Compound  Case  Functional  Remark  Distance of closest approach at 1000 eV [Å]  Distance of closest approach at 3000 eV [Å]
pair of neutral Pd and I atoms in vacuum  lowest electronic state found, head-on collision, by centre-of-mass energy  scalar-relativistic PBE0  not checked against measurements  0.721  0.521